Task: estimate the finite-field PBEsol result for those unreacted O-H bonds that were held in place (2 per cell) around the step O-H* + Si(nPr)(OMe)3 → O-Si(OMe)3* + C3H8 on amorphous SiO2 surface model (OH coverage = 4.1 nm⁻²) (1.5 nm² cell) (remark: not checked against measurements; one small patch, and a learned potential made the glass; the product may have lower forms; each bond is taken as a local mode).
Answer: summed infrared intensity of their stretches (after the step, field normal to the surface) 12 km/mol

Q: What does r2SCAN with half a core hole give for an O atom (of a hydroxyl; neighbours Ga at 1.97 Å (which has 4 O), In at 2.16 Å (5 O), Zn at 2.35 Å (5 O); H at 0.994 Å; 0.99 Å from the defect) at interstitial H (charge +1; as a hydroxyl; nearest metals Ga at 2.3 Å, In at 2.5 Å, Ga at 2.8 Å, In at 2.9 Å and Zn at 3.0 Å) in non-crystalline In–Ga–Zn oxide with [In]:[Ga]:[Zn] = 5:1:3 (1 eV broadening, energy scale calibrated to ZnO's measured peak) (remark: not checked against measurements; a learned potential made the glass; includes a lasting rearrangement of the glass)?
A: The peak cross-section of the O K-edge absorption (1st of 2 peaks) is 1.16 Mb and the peak cross-section of the O K-edge absorption (2nd of 2 peaks) is 1.19 Mb.